First-principles data

monoclinic Na<sub>2</sub>FeTeO<sub>6</sub> in #15 was studied in r2SCAN, where its volume equals 12.1 Å³/atom. triclinic potassium pyrosulphate in #1 was studied in PBE, where its mass per unit volume equals 2.17 g cm⁻³. Experiment gives K2S2O7 (monoclinic, C2/c) a density of 2.512 g/cm³. monoclinic RbSbSe<sub>2</sub> in #14 was studied in r2SCAN+rVV10, where its heat of formation equals -0.80 eV atom⁻¹. Within PBE, cubic scandium monosilicide in #221 is found to have a volume of 18.3 Å³/atom.